* pristine Co(0001), surface Co atom (bonded to 9 Co, and to C and W of the adsorbate; level with the adsorbate-free surface's top heavy atom; one of 2 alike) beside reacted W(CO)6 (split into C5O5W (on Co) and CO (on Co)), θ = 1.19 nm⁻²: RPBE ΔSCF on r2SCAN+rVV10 geometries (remark: its lab check passed, but had no case like this; its calibration, in a metal, may not carry over; other products may be lower; about the mean of a spin-split line) binding energy of the Co 2p3/2 photoemission line (zero at the Fermi level, calibrated using one measured line) 778.31 eV
* bare CoSi2(111), ending in a Si-Co-Si trilayer, surface Co atom (bonded to 7 Si, and to Al of the adsorbate; 0.6 Å below the adsorbate-free surface's top heavy atom) beside intact adsorbed AlCl3, coverage 0.91 per nm²: PBEsol ΔSCF on r2SCAN+rVV10 geometries (remark: its lab check passed, but had no case like this; its calibration, in a metal, may not carry over) binding energy of the Co 2p3/2 photoemission line (zero at the Fermi level, calibrated using one measured line) 778.75 eV